With SG4, we obtain for TiCu6Al (Pmm2) a DOS near E_F (about ±0.4 eV) of 0.465 states/eV per atom. Calculations on the P_Cu defect in orthorhombic Cu2GeSe3 (Imm2) (1 in every 10 substituted) with SOGGA11 yield a DOS near E_F (about ±0.4 eV) of 0.180 states/eV per atom. Calculations on a neutral Cr-on-As antisite in Cr3CAs (Cmcm) (30-atom cell) with DFT (LDA) (remark: not the ground state) yield a DOS near E_F (about ±0.4 eV) of 0.975 states/eV per atom, a spin polarization ratio near the Fermi energy of 3.09 %, a total spin magnetic moment of the cell of 3.342 Bohr magnetons and a largest local spin magnetic moment μ_spin of 1.176 Bohr magnetons. With DFT-HSE06, we obtain for Ca2Ru4B2Sn3Si (I4mm) a DOS near E_F (about ±0.4 eV) of 0.199 states/eV per atom and a ΔH_mix relative to CaRu2BSi2 (P4/mmm) and CaRu2BSn2 (P4/mmm) of 3.670 meV/atom. With optB88-vdW, we obtain for the neutral Vac_Se defect (site 7 of 8) in Nb2WMoSe8 (P1) (calculated in a cell of 24 atoms) (remark: doubtful: the cells may differ in a second way, such as a distortion that only some of them made, so their differences needn't come from the stated change) a DOS near E_F (about ±0.4 eV) of 0.407 states/eV per atom. Calculations on Ta3VPt8Ni4 (I222) with DFT-PBEsol yield a DOS near E_F (about ±0.4 eV) of 0.617 states/eV per atom, a spin polarization ratio near the Fermi energy of 3.64 %, a largest local spin magnetic moment μ_spin of 0.253 Bohr magnetons and a ΔH_mix relative to TaPt2Ni (I-4m2) and VPt2Ni (I-4m2) of 4.898 meV/atom. Calculations on the Si_Ti defect in Ti2Ag (I4/mmm) (1 in every 18 substituted) with DFT-r2SCAN yield a DOS near E_F (about ±0.4 eV) of 0.739 states/eV per atom. Calculations on NbMoC2 (P-62m) with DFT (LDA) yield a DOS near E_F (about ±0.4 eV) of 0.576 states/eV per atom. Calculations on a neutral La vacancy (site 2 of 2) in LaAlGe (P63/mmc) (48-atom cell) with DFT-PBEsol yield a DOS near E_F (about ±0.4 eV) of 0.333 states/eV per atom. Calculations on the neutral Vac_Ga defect in Ta5GaB2 (Fmmm) (calculated in a cell of 32 atoms) with DFT-r2SCAN yield a DOS near E_F (about ±0.4 eV) of 0.532 states/eV per atom. With BEEF-vdW, we obtain for YbFe4Ge2 (P4_2/mnm) (remark: 4f moments left out) a DOS near E_F (about ±0.4 eV) of 0.935 states/eV per atom, a spin polarization ratio near the Fermi energy of -29.28 % and a largest local spin magnetic moment μ_spin of 1.251 Bohr magnetons. With optB88-vdW, we obtain for Ca3Zn5Ru2O12 (R32) (remark: doubtful) a DOS near E_F (about ±0.4 eV) of 0.325 states/eV per atom. Calculations on Nb substituting for Ta in Ta2PdSe6 (C2/m) (1 in 6) with BEEF-vdW yield a DOS near E_F (about ±0.4 eV) of 0.190 states/eV per atom. With DFT (LDA), we obtain for the neutral Va_W defect (site 3 of 3) in W3VS7Te (P3m1) (calculated in a cell of 36 atoms) a DOS near E_F (about ±0.4 eV) of 0.291 states/eV per atom, a spin polarization ratio near the Fermi energy of -11.23 %, a total spin magnetic moment of the cell of 2.32 Bohr magnetons and a largest local spin magnetic moment μ_spin of 0.596 Bohr magnetons. Calculations on the Hf_Sc defect (12-fold site) in Sc6ZnSb2 (P-62m) (with 5.56% hafnium) with DFT-PBEsol yield a DOS near E_F (about ±0.4 eV) of 1.284 states/eV per atom. With AM05, we obtain for the neutral Vac_Hf defect (13-fold site) in Hf6RuAl2 (P-62m) (calculated in a cell of 27 atoms) a DOS near E_F (about ±0.4 eV) of 0.978 states/eV per atom.